{"formula": "polar orthorhombic ZrO₂ (space group Pca2₁)", "case": "(111) film at +3% biaxial strain, single domain, axis 1 the long one and 3 along the polarization as counted from fluorite", "xc": "PBEsol", "remark": "not checked against measurements", "piezoelectric charge constant d33,f of a clamped film, perpendicular to the film plane [pm/V]": 1.23}
{"formula": "a-InGaZnO (In:Ga:Zn = 3:1:2)", "case": "O atom (neighbours Zn at 2.00 Å (which has 4 O), In at 2.13 Å (5 O), In at 2.14 Å (6 O); H at 2.27 Å; 2.27 Å from the defect) at interstitial H (charge 0; as H on metal; nearest metals Zn at 1.9 Å, In at 2.1 Å, In at 2.4 Å, Zn at 2.8 Å and In at 3.3 Å)", "xc": "LAK on r2SCAN geometries", "remark": "a learned potential made the glass; the structure isn't a minimum in HSE06; this form is never the stable one in HSE06", "spin-up minus spin-down s-electron count in the atomic PAW sphere [electrons]": 0.005, "l = 1 projected spin population in the atom's PAW augmentation sphere [electrons]": 0.161}
{"formula": "gas-phase dissociation InCl(NMe3) → In(NMe3) + Cl", "xc": "r2SCAN-D4//ωB97X-D3(BJ)", "remark": "not checked against measurements", "bond dissociation energy at 0 K [eV]": 4.61}
{"formula": "initially unpassivated aluminum (111) surface with chlorine adsorbed to an areal density of 4.8 atoms/nm²", "case": "removal of one surface atom as AlCl(g), 0.83 nm² cell", "xc": "rev-vdW-DF2//r2SCAN+rVV10", "remark": "not checked against measurements; a rebuilt layer, which a real surface needn't reach; an upper bound", "removal energy at the easiest site found, with any ligands taken from the surface [eV]": 2.21}
{"formula": "perovskite NdLuO₃", "xc": "DD-PBE0 on r2SCAN+rVV10 geometries", "remark": "4f levels left out", "computed band gap Eg [eV]": 6.97}
{"formula": "Ti single atom on pristine 1H-phase MoS₂ monolayer, free-standing", "xc": "RPBE on r2SCAN+rVV10 geometries", "remark": "the same calculation in r2SCAN+rVV10 missed its lab check", "ΔETS for atom permeation, referenced to the gas-phase atom [eV]": 0.36}
{"formula": "SiMe3(OMe) adsorbed on α-cristobalite SiO2(101) with 2.4 OSiMe3 and 2.4 OH per nm²", "case": "coverage 0.61 per nm², intact", "xc": "RPBE-D3//r2SCAN+rVV10", "remark": "not checked against measurements; distant slab atoms move, so it may depend on the cell's size; one of several forms of this termination", "adsorption energy E_ads (negative = exothermic) [eV]": -0.55}
{"formula": "a free-standing (001) film of 6 cation layers cut from polar orthorhombic (Pca21) Hf0.5Zr0.5O2", "case": "polar axis c, Hf and Zr in alternate planes, 1×2 cell, with 1 × (F⁻ added on the positive face and O replaced by F on the negative face) per 53 Å² cell", "xc": "r2SCAN on r2SCAN+rVV10 geometries", "remark": "not checked against measurements", "bulk energy of the parent phase with respect to monoclinic P21/c bulk [meV per cation]": 55.3, "ΔE_vac (P+ surface minus P− surface) [eV]": -0.10}
{"formula": "diamond cubic silicon", "case": "Sn(Si)–Hᵢ complex, charge -1, C3v symmetry, local vibrational mode: the 2nd highest of 2, a bend or wag of H across its bond to Si, 2-fold degenerate", "xc": "PBEsol at r2SCAN's lattice", "harmonic vibrational frequency (64-site supercell, single k-point) [1/cm]": 751}
{"formula": "bcc Mo asymmetric Σ27 35.4° (1 -4 1)/(-11 -4 5) grain boundary with interstitial C", "case": "site ranked 14 of 67 from the most stable by a learned potential, 0.79 solute atoms per nm²", "xc": "r2SCAN + Landauer transport", "remark": "this method missed its lab check on pure metals' clean boundaries", "increase in resistance-area product over the clean boundary [fΩ m²]": 0.015, "RA product [fΩ m²]": 0.960, "mean probability of electron backscattering into the (1 -4 1) grain for incidence from that grain [%]": 54.3, "mean probability of electron backscattering into the (-11 -4 5) grain for incidence from that grain [%]": 53.6, "area-normalised Landauer conductance, G/A [×10¹⁵ S/m²]": 0.5618}
{"formula": "NbI₅ + SiCl₃ → NbI₄ + SiCl₃I reaction with all species adsorbed on Si-terminated NbSi₂(10-12)", "xc": "optB88-vdW//rev-vdW-DF2", "remark": "the same calculation in rev-vdW-DF2 missed its lab check; further bonds break past the saddle", "activation energy Ea (reference: reactants adsorbed separately) [eV]": 0.55}
{"formula": "the reaction TiCl2* + H* → TiCl* + HCl* on Si-terminated C54-TiSi2(111)", "xc": "rev-vdW-DF2", "titanium-chlorine distance in the activated complex (bond being broken) [angstrom]": 3.72, "Cl-H separation at the saddle point for the nascent bond [angstrom]": 1.55, "imaginary frequency of the transition state (magnitude, rigid slab) [1/cm]": 451, "net QTAIM charge on the adsorbate in the transition state [e]": 0.32, "E_ZPE(TS) − E_ZPE(IS) [eV]": -0.09}
{"formula": "rock-salt magnesium oxide", "case": "N(O)–Na(Mg) complex, charge +3, C1 symmetry, local vibrational mode: the 2nd highest of 3, an asymmetric O-N-O stretch", "xc": "r2SCAN", "KE(defect N)/KE(mode)": 0.52, "normalized kinetic energy distribution (KED) weight in the mode for a neighboring O atom 1.40 Å away from the defect's N": 0.20, "normalized kinetic energy distribution (KED) weight in the mode for a neighboring O atom 1.39 Å away from the defect's N": 0.15, "mode KE fraction on one Mg (1.96 Å from defect N)": 0.02, "angular deviation from ⟨110⟩ of the motion of the nitrogen atom in the defect [°]": 9}
{"formula": "threefold-coordinated Si atom with one dangling bond and three C neighbours, near the interface between SiO₂ and the polar (0001) and (000-1) faces of 4H-SiC (model no. 3)", "case": "0.6 Å into the 4H-SiC from interface 1, the Si face, (0001), of 4H-SiC against SiO2, total charge +1, reaction: Si-H + H on an anion → bare Si + H2", "xc": "HSE06 + transition-state theory with a kT/h prefactor", "remark": "one path at one site in one model; this method missed its lab check", "log10 of the ZPE-corrected reverse rate constant in s⁻¹ at 125 °C": 7.2, "log10 of the ZPE-corrected reverse rate constant in s⁻¹ at 400 °C": 9.7}
{"formula": "Os-Al compound OsAl", "sg": "Pm-3m", "case": "V_Os–N complex, N next to 2 Al and 3 Os, including the vacancy's formation, N taken from N2 gas, removed Os referred to the pure element", "xc": "r2SCAN", "remark": "not checked against measurements", "solution energy without ZPE correction [eV]": 1.90, "zero-point-corrected energy of solution ΔE_sol [eV]": 1.93}
{"formula": "CH₃C(CH₂)(CH₃)N* on Si-terminated t-MoSi₂(112)", "xc": "rev-vdW-DF2", "remark": "the surface itself rearranges", "q_Bader(ads) [e]": -1.97, "work-function difference between the surface with and without the adsorbate, one adsorbate per 1.24 nm² [eV]": -0.56, "highest-frequency harmonic mode of the adsorbate [1/cm]": 3013}